{"formula": "CrB-type YSi", "xc": "DFT-r2SCAN", "bare Drude plasma energy [eV]": 3.78, "lowest principal unscreened plasma frequency [eV]": 2.05, "first (lowest) plasmon energy [eV]": 14.92, "total solar absorptance of an opaque surface [%]": 52, "visible transmittance T_vis at a film thickness of 10 nm [%]": 32, "spectral width of the hyperbolic regime [eV]": 0.38}
{"formula": "Mn2Rh4Ir3 intermetallic", "sg": "C2/m, no. 12", "xc": "DFT-r2SCAN", "average atomic basin volume of manganese from Bader analysis [Å^3]": 9.5, "average atomic basin volume of rhodium from Bader analysis [Å^3]": 14.2, "average atomic basin volume of iridium from Bader analysis [Å^3]": 16.1}
{"formula": "Y2CoNi3P4 (yttrium cobalt nickel phosphide)", "sg": "P-4m2, no. 115", "xc": "DFT-r2SCAN", "plasma frequency ωp [eV]": 3.49, "root mean square (RMS) electron velocity on the Fermi surface [×10⁵ m/s]": 5.76, "figure of merit ρ0λ [×10⁻¹⁶ Ω m²]": 24.4, "ωp,min [eV]": 2.81, "largest intraband plasma frequency [eV]": 3.79, "resistivity–mean free path product along the best axis [×10⁻¹⁶ Ω m²]": 20.7}
{"formula": "NaErWMoO8", "sg": "I-4", "xc": "DFT-HSE06", "remark": "4f levels left out", "calculated energy band gap [eV]": 4.73}
{"formula": "Sr3Pd3In8", "sg": "C2/m", "xc": "DFT-r2SCAN", "E_f [eV per atom]": -0.59}
{"formula": "YAgIn6", "sg": "Cmmm", "xc": "DFT-r2SCAN", "yttrium 4d occupation number per atom": 2.3, "normalized first moment of the occupied Y 4d projected density of states about EF [eV]": -2.23, "silver 4d occupation number per atom": 9.8, "normalized first moment of the occupied Ag 4d projected density of states about EF [eV]": -5.09, "indium 5s occupation number per atom": 1.2, "normalized first moment of the occupied In 5s projected density of states about EF [eV]": -5.22}
{"formula": "LiGaPaBr6 (lithium gallium protactinium bromide)", "sg": "P-31c, no. 163", "xc": "r2SCAN+rVV10", "mn* parallel to the (001) plane [m₀]": 22, "me* along c [m₀]": 29}
{"formula": "BaFeF6 (barium iron fluoride)", "sg": "R-3m, no. 166", "xc": "DFT-r2SCAN", "Curie point [K]": 120, "MFA critical temperature Tc [K]": 153, "ΘCW [K]": 153, "bandwidth of spin-wave excitations [meV]": 38}
{"formula": "Ba2Ag2In intermetallic", "sg": "C2/m, no. 12", "xc": "DFT-r2SCAN", "average volume per atom [Å³/atom]": 33.0}
{"formula": "FrK3Se2", "sg": "Pmc21", "xc": "r2SCAN+rVV10", "formation energy relative to the convex hull [meV/atom]": 17, "density [g/cm3]": 3.81, "ΔEf with SOC [eV per atom]": -1.280}
{"formula": "Ti4IrBi2 intermetallic", "sg": "I4/mcm, no. 140", "xc": "DFT-r2SCAN", "DOS(EF) (with SOC) [per eV per atom]": 0.42}
{"formula": "C15H10BrClO3S", "sg": "P-1, no. 2", "xc": "r2SCAN+rVV10", "average electron effective mass [m₀]": 7.80}